Computed values

[r2SCAN] CdZn2Te3 (Imm2): crystal density = 5.66 g/cc, formation energy ΔE_cp relative to the most competing phases = 6 meV per atom, atomization energy per atom = 2.36 eV per atom
[HSE06] Lu1 O4 Pa1 (P4/mmm): formation energy from the elements = -3.84 eV per atom
[Boltzmann equation in the hybrid HSE06] Mg3 Nb2 O8 (C2/c), temperature: 300: average κ_L at 300 K (HSE06, BTE) = 5.10 W/(m·K), HSE06-BTE phonon thermal conductivity at 300 K, minimised over all directions = 4.14 W/(m·K), ratio of maximum to minimum directional lattice thermal conductivity at 300 K from the Boltzmann transport equation with HSE06 = 1.53, mode-averaged relative phonon linewidth ⟨Γ/ω⟩ (HSE06 + BTE, 300 K) = 1.80 %, off-diagonal share of the lattice thermal conductivity at 300 K in an HSE06 BTE calculation = 13.00 %
[r²SCAN+rVV10 with the gap of HSE06, with independent particles] Al1 In1 O2 (Ima2): film extinction coefficient at 365 nm = 1.35, film refractive index at 365 nm = 2.56
[r²SCAN+rVV10] HgCd4Te5 (I-4), (310) surface: surface energy per unit area = 0.43 J m-2
[r2SCAN] Gd3Si2O8Br (Ima2): crystal density = 6.16 g/cc, formation energy ΔE_cp relative to the most competing phases = 0 meV per atom, atomization energy per atom = 6.63 eV per atom
[r²SCAN+rVV10] (001) S1 Te1 Tl1 surface (P1) (remark: may be polar): surface energy per unit area = 0.42 J m-2
[Boltzmann equation in r²SCAN] dithallium tritelluride (Cc): mean relative phonon linewidth at 300 K (r2SCAN) = 31.4 %
[r2SCAN] BaAuSn3 (I4mm), (100) surface: E_vac − E_F = 3.66 eV
[r2SCAN] LaHg2 (P6/mmm): crystal density = 11.27 g/cc, formation energy ΔE_cp relative to the most competing phases = -23 meV per atom, atomization energy per atom = 2.20 eV per atom, N(E_F) = 0.69 per eV per atom
[r2SCAN] Al1 Ge1 (P21/c): mean atomic volume = 21.1 A^3/atom
[r2SCAN] Pd2Au7 (C2/m): mean atomic volume = 16.9 A^3/atom
[strained cells' stresses (r²SCAN)] Rb2 S1 Te1 (Pnma): longitudinal elastic stiffness given to AMSET = 28 GPa
[r²SCAN+rVV10] strontium dialuminate (C2/c): incompressibility = 116 GPa
[HSE06, with r²SCAN's spin-orbit correction] wurtz-stannite Li2CdGeO4: calculated photodiode band gap = 4.20 eV
[r2SCAN] Al1 H3 Ti3 (Pm-3n): shear modulus G = 66 GPa, Young's modulus = 170 GPa
[rev-vdW-DF2] tin(II) chloride fluoride (Pnma): maximum zone-center phonon frequency without the nonanalytic correction = 329 cm-1, wavenumber of the most intense Raman band = 198.9 cm-1
[r²SCAN, harmonic] LiHf3H8 (Pm-3m), element: H: RMS displacement of H along one axis at 298 K (r2SCAN) = 0.130 angstrom
[r2SCAN] Ca1 Cd1 Sn1 (P-62m): energy width of the hyperbolic regime = 0.00 eV, C* (CIE L*C*h) = 3, lightness L* = 82, a* value = 1, b* = 3, α_sol (flat surface) = 43 %
[r²SCAN+rVV10] Bi1 Pd2 Te1 (P-6m2): net spin moment = 0.00 μB/atom
[DD-RSH-CAM with spin-orbit coupling] Cd1 Te2 Zn1 (I-42d): calculated band gap E_g = 1.98 eV
[r2SCAN] C1 Ca1 Ru2 Si1 (Cmcm): formation energy from the elements = -0.46 eV per atom
[r2SCAN] Ba3Al3N5 (P-1): mean atomic volume = 16.2 A^3/atom
[r²SCAN+U] Ca3Ni2Ge3O12 (C2/c): formation energy from the elements = -2.20 eV per atom
[r²SCAN+rVV10] O3 Ti1 Tl2 (Pnma): net spin moment = 0.00 μB/atom
[HSE06, on the structure from PBE0, of the electrons alone, at long wavelengths] Dy2Pt2O7 (Fd-3m): refractive index n (HSE06) = 2.384, HSE06 birefringence = 0.000
[MPB, on r²SCAN with the gap of HSE06] silver tetrathiophosphate (Pmn21): minimum pitch between two waveguides at 1550 nm = 1609 nm
[r2SCAN] Cd4O3S (I-42m), (102) surface: VBM depth below vacuum = 5.94 eV
[HSE06] Zn2SiO4 (Pnma): calculated E_g^dir = 4.67 eV [experimental value: Zn2SiO4 (willemite, R-3): band gap = 5.4 eV]
[r²SCANh] lithium zinc germanate (Pmn21): calculated band gap E_g = 4.79 eV
[r2SCAN] Al1 Ge1 Sr1 (P-6m2): v_F (rms) = 6.38 10⁵ m/s
[r2SCAN] Ir2 P2 Tm1 (P4/nmm): mean atomic volume = 15.8 A^3/atom